{"compound": "cubic Mg3N2", "method": "r²SCAN", "shortest Mg–N distance [Å]": 2.08}
{"compound": "IrLaSr", "space_group": "P3m1", "method": "r²SCAN+rVV10", "shortest La–Ir distance [Å]": 2.78, "shortest Sr–Ir distance [Å]": 3.03}
{"compound": "CaNiP2O7", "space_group": "P-1", "method": "r²SCAN+U", "shortest P–O distance [Å]": 1.50, "shortest Ni–O distance [Å]": 2.03, "shortest Ca–O distance [Å]": 2.31}
{"compound": "PbSb2O6-type CaO6Sb2", "space_group": "P-31m", "method": "r²SCAN", "shortest Sb–O distance [Å]": 1.99, "shortest Ca–O distance [Å]": 2.40}
{"compound": "BiO2W", "space_group": "R-3m", "method": "r²SCAN+U", "shortest W–O distance [Å]": 2.16, "shortest Bi–O distance [Å]": 2.39}
{"compound": "rhombohedral CoZrF6", "space_group": "R-3", "method": "r²SCAN+U", "shortest Zr–F distance [Å]": 2.02, "shortest Co–F distance [Å]": 2.03}
{"compound": "Er3K4O8Sc", "space_group": "R-3m", "method": "r²SCAN", "shortest Sc–O distance [Å]": 2.19, "shortest Er–O distance [Å]": 2.25, "shortest K–O distance [Å]": 2.74}
{"compound": "AcBrClH", "space_group": "R3m", "method": "r²SCAN+rVV10", "shortest Ac–H distance [Å]": 2.46, "shortest Ac–Cl distance [Å]": 3.02, "shortest H–Br distance [Å]": 3.17}
{"compound": "AuEuIn2", "space_group": "Cmcm", "method": "r²SCAN", "shortest Au–In distance [Å]": 2.85, "shortest Eu–Au distance [Å]": 3.18}
{"compound": "AuOP2Pr2", "space_group": "C2/m", "method": "r²SCAN", "distance between nearest phosphorus atoms [Å]": 2.22, "shortest Pr–O distance [Å]": 2.39, "shortest Au–P distance [Å]": 2.41}
{"compound": "La5Si3O13", "space_group": "P63/m", "method": "r²SCAN", "shortest Si–O distance [Å]": 1.62, "shortest La–O distance [Å]": 2.33}
{"compound": "SbSc2Te", "space_group": "P6_3/mmc", "method": "r²SCAN+rVV10", "shortest Sc–Sb distance [Å]": 2.87, "shortest Sc–Te distance [Å]": 2.99}